Calculated properties

Crystal & Space group & System & Method & Remark & Result \\
\hline
LuO$_3$Y & P3m1, trigonal & (3+3) SL & HSE06@PBE & - & theoretical band gap E$_g$ 5.93 eV \\
AlGaP2 & P-4m2 & 1 + 1 superlattice & GLLB-SC & - & orientationally averaged effective hole mass (harmonic average) 0.314 m₀ \\
NNb & I4$_1$md, tetragonal & - & PBEsol & doubtful: the gap is so narrow that the bands may be inverted & m$_e$* 0.47 m₀ \\
Bi$_2$Se$_2$Te & - & 2D form, bilayer, 180° twist, Se on top of Te & PBE+D3(BJ) & - & electron affinity χ 4.71 eV \\